First-principles data

ZnAlSiN3 (P21) / HSE06 / magnetic moment: 0.00 μB per atom
orthorhombic GaPt3Er4 (Pmm2) / r2SCAN / mass per unit volume: 12.73 g/cm^3 / E_compound − E_competing phases: 13 meV/atom / DOS at EF: 0.60 per eV per atom
rhombohedral SnK2TeO6 (R3), temperature: 300 / HSE06 / HSE06 κph(300 K) along the crystallographic c axis from the Peierls–Boltzmann equation: 2.31 W/(m·K)
orthorhombic ZnMgBaS3 (Pmn2_1) / r2SCAN, for one domain at 0 K / unsigned longitudinal piezoelectric modulus d in the c direction: 19.0 pC/N